[HISS] Pd4Sr3Sb4 (space group Pmmm), neutral strontium vacancy (V(Sr)) (12-fold site), 33 atoms/cell: DOS within ~0.4 eV of EF = 0.253 states/eV per atom
[optPBE-vdW] GaZn8Ag2 (001) (space group C2/m), t_film = 19.0 Å: DOS within ~0.2 eV of EF = 0.278 states/eV per atom